Calculated properties

formula; symmetry; system; theory; remark; net magnetic moment μ [μB/atom]
Eu2AgCuAs2; P-6m2; -; PBE; -; 2.34
CoAg₂Al; P3m1; at 5 gigapascals; PBE; doubtful; 0.24